DFT results

formula	symmetry	case	theory	remark	result
Ga2 Hg3 I3 In1 Te3	P31m	-	rVV10	-	average volume per atom 35.5 Å^3/atom
CaLa2ZrO6	P21/c	(010) surface, 12.0 Å film	HSE06	-	EA 1.65 eV
ordered Mg0.25Cd0.25Hg0.5Te	R3m	(11-20) face, film 11.5 angstroms in thickness	PBEsol	-	E_surf 0.24 J/m²
Co2 Ni1 Si5 Ti1	P3m1	-	PBEsol	-	density of states N(E) averaged over approximately E_F ± 0.4 eV 0.425 states/eV per atom
MgHf2Ni9	P4/mmm	Ti substituting for Hf, 1 in 8	r2SCAN	-	energy of substitution 0.13 eV
Ge4 Si3 Sn5	Cm	-	HSE06	-	density of states N(E) averaged over approximately E_F ± 0.4 eV 0.067 states/eV per atom
Co5 Ga6	Immm	-	MACE-MPA-0 (machine-learned potential)	-	average volume per atom 12.7 Å^3/atom
Gd2 Te3	Pnma	(100) face, film 17.9 angstroms in thickness	HISS	-	magnetic moment 2.80 Bohr magnetons per atom
YTi2Rh3	P4/mmm	-	PBEsol	-	elastic tensor component C33 266.9 GPa; elastic tensor component C44 46.10 GPa; polycrystalline Poisson's ratio ν (Hill average) 0.350; longitudinal wave velocity of the polycrystalline aggregate 5.231 km s⁻¹; transverse elastic wave velocity in the polycrystal 2.513 km s⁻¹; Debye temperature from elastic wave velocities 333.2 K
TlSe-type In0.5Ga0.5Te	-	P atom occupying an In lattice site, 1 in every 8 substituted	MS-PBEl	doubtful: the moment doesn't fit the electron count, so bands are partly filled on this k-mesh	calculated energy gap between occupied and unoccupied states 0.000 eV
Pd2 Pu1 Si2	I4/mmm	-	PBEsol	not the ground state	magnetic moment 1.02 Bohr magnetons per atom
D03-ordered Fe3Al	-	neutral Al on the Fe site (next to 8 Fe), 32-atom simulation cell	r2SCAN	-	avg. 1NN radial relaxation around the defect (+ outward, − inward) -0.010 angstrom; greatest distance moved by any host atom 0.027 angstrom